When HCOOH(a) → CHOH(a) + O(a) on the Rh(111) surface with a preadsorbed fluorine density of 9.9 atoms/nm² (periodic surface cell of 1.01 square nanometres) is calculated with harmonic transition-state theory on RPBE//rev-vdW-DF2 (remark: the barrier may be too high, as the path starts above the reactants' lowest state; only an estimate, as no saddle converged), the log₁₀ of the forward rate constant kf (s⁻¹) at 200 °C is -19.8, the log₁₀ of the forward rate constant kf (s⁻¹) at 300 °C is -14.1, the log₁₀ of the forward rate constant kf (s⁻¹) at 400 °C is -10.1, the log10 of the reverse rate constant in s⁻¹ at 300 °C, per site at unit coverages is -2.8 and the log10(sr) at 300 °C, with sr the reactive sticking coefficient without blocking by the layer is -26.9. When HN(CH3)2 on Al-terminated NiAl(100) is calculated with optB88-vdW//rev-vdW-DF2 (remark: the same calculation in rev-vdW-DF2 missed its lab check on binding energies), the harmonic ΔG_ads at 200 °C, 10 Pa is -0.13 eV, the harmonic ΔG_ads at 300 °C, 10 Pa is 0.12 eV and the harmonic ΔG_ads at 400 °C, 10 Pa is 0.37 eV. When the nonpolar orthorhombic Pbcn polymorph of HfO2 at cation fractions of 6.25% Mg and 12.5% Ta (zero external stress, random alloy modelled by one Hf26Ta4Mg2O64 SQS) is calculated with HSE06 on r2SCAN+rVV10 geometries (remark: not checked against measurements), the ΔE_HOMO relative to the polar Pca2_1 phase, aligned at the anions is -0.42 eV and the ΔE_CBM vs polar Pca21 phase (anion alignment) is 0.04 eV. We ran PBE0-D3(BJ)//ωB97X-D3(BJ) on the reactant complex of the gas-phase abstraction Rh(C2H4)2(acac) + F → Rh(CH3C(O)CHC(CH2)O)(C2H4)2 + HF (doublet; acac: acetylacetonate) (remark: not checked against measurements) and found that its relative enthalpy ΔH at 298 K (isolated reactants taken as zero) is -218.4 kJ/mol. We ran GGA-PBEsol on the band of the scissor of NH2 bonded to Hf and Si (3 modes per cell) at the reacting site after the step N-H* + HfBr4 → N-HfBr3* + HBr on β-Si3N4(0001) surface terminated with 6.0 NH2 and 6.0 NH per nm² (slab model with a cell area of 1.5 nm²) (remark: not checked against measurements; the product may have lower forms) and found that its infrared intensity I⊥ (per cell, field perpendicular to the surface plane) is 19 km/mol. When (Al, P) co-doped monoclinic Hf0.5Zr0.5O2 (P21/c) with 3.12% Al and 3.12% P on the cation sites (zero external stress, random alloy modelled by one Hf15Zr15AlPO64 SQS) is calculated with GGA-PBEsol, the mean static k value at fixed strain is 19.2, the lowest principal static κ at fixed strain is 16.2, the intermediate principal static κ at fixed strain is 19.8 and the maximum principal static dielectric constant, strain-clamped is 21.7. When monolayer GeSe in the SnS structure (at -2% strain along the armchair axis with the other axis held, in a form that is relaxed from a start with the two planes slid opposite ways, and the metals close together between the chalcogens, on the polar form's lattice) is calculated with DFT-LDA (remark: not checked against measurements; the gap closes, so it's sensitive to the k-mesh), the E_tot w.r.t. the polar form is 179.92 meV per 4-atom cell. We ran r2SCAN+rVV10 on the band of the antisymmetric Mo-Cl stretch of Cl bonded to Co and Mo (one mode per cell) at the reacting site after the step MoCl5 → MoCl4* + Cl* on bare cobalt (0001) substrate (slab model with a cell area of 0.8 nm²) (remark: the product may have lower forms) and found that its mean bond length ⟨r⟩ of the stretching bonds is 2.410 Å, its Cartesian interatomic force constant along the bond is 6.6 eV/Å² and its contribution of the assigned motion to the band is 73 %. We ran r2SCAN+rVV10 with HSE06 band edges on interstitial tantalum in cristobalite-like germanium diselenide (space group I-42d, tetragonal) (remark: a lower state may be missing; a charge may not be stable; a further charge may be stable) and found that its upper limit of the stable charge-state range is 3 e and its lowest stable charge state is -3 e. When Ti(OiPr)4 adsorbed on amorphous Al2O3 with 7.2 F per nm² (molecularly adsorbed at 0.45 per nm²) is calculated with r2SCAN+rVV10 (remark: one small patch, and a learned potential made the glass; the surface is metastable, as it has a lower form; a bond of the surface opens), the shortest bond length between an Ti atom of the adsorbate and an O atom of the surface is 2.15 Å, the shortest bond length between an Ti atom of the adsorbate and an F atom of the surface is 2.14 Å, the shortest bond length between an O atom of the adsorbate and an Al atom of the surface is 1.79 Å, the largest Δd(Ti-O) on adsorption is 0.291 Å, the largest Δd(C-O) on adsorption is 0.063 Å and the largest change in carbon-carbon bond length on adsorption is -0.012 Å. When the short-circuited Mo(110)/Pca2_1-ZrO2(001)/Mo(110) heterostructure (8 cation planes thick, bcc Mo strained to fit the film, abrupt single-domain model, polarization counted from cubic fluorite, with 1/2 N added for each outermost cation at its top interface, polarized away from the top interface) is calculated with TASK on r2SCAN+rVV10 geometries (remark: not checked against measurements), the out-of-plane electric field E_film (negative if opposed to the polarization P) is -0.5 MV/cm. We ran B2GP-PLYP-D3(BJ)//ωB97X-D3(BJ) on the gas-phase dissociative ionization e⁻ + HfEt(NMe2)2 → HfEt(NMe2) + NMe2⁺ (rearranged) + 2 e⁻ (remark: not checked against measurements; the spin-orbit correction may lower a closed shell slightly too much) and found that its thermochemical onset at 0 K is 9.62 eV. We ran r²SCAN on lead substituting for germanium in alpha-quartz germania (space group P3_121, trigonal) and found that its no. of unpaired e⁻ (charge +1) is 1, its no. of unpaired e⁻ (charge 0) is 0.0 and its no. of unpaired e⁻ (charge -2) is 0.0. We ran r2SCAN+rVV10 on a freestanding Hf0.5Zr0.5O2 membrane with (001) faces and 6 cation layers, derived from the tetragonal P42/nmc polymorph (Miller indices referred to a 3.6 × 3.6 × 5.2 Å cell, alternating Hf and Zr planes, 1 O each replaced by 2 Cl per surface per 26 Å² cell) (remark: not checked against measurements; it may have no barrier to the lower form; only metastable) and found that its in-plane cation–anion polar displacement magnitude δ∥ at the film center is 0.133 Å and its absolute value of the out-of-plane polar displacement u_OOP (cations relative to anions, slab centre) is 0.000 Å. When the aqueous conversion of [Mn(C2H5NO2)(OH)(H2O)4]²⁺ (octahedral, quintet, ligand bound by 1 carboxyl O, protonated at amine N) to [Mn(C2H5NO2)(OH)(H2O)3]²⁺ (octahedral, quintet, ligand bound by 2 carboxyl O, protonated at amine N) (balanced by liquid water; ligand, in any protonation state: glycinate) is calculated with LC-ωPBE-D3(BJ)/SMD//B3LYP-D4 with no outer waters (remark: not checked against measurements), the standard Gibbs energy change (ΔG°, 25 °C) is 14.7 kJ/mol. We ran HSE on interstitial hydrogen paired with tellurium on a lattice site in silicon (most stable geometry for each charge state) and found that its lowest principal value of the elastic dipole tensor for q = +1, EF = E_VBM (positive = expansive) is 8.5 eV, its middle eigenvalue of the elastic dipole tensor, charge state +1, EF at the valence band maximum (positive for lattice expansion) is 8.5 eV and its largest principal value of the elastic dipole tensor in charge state +1 with the Fermi level at the VBM (positive for lattice expansion) is 11.8 eV.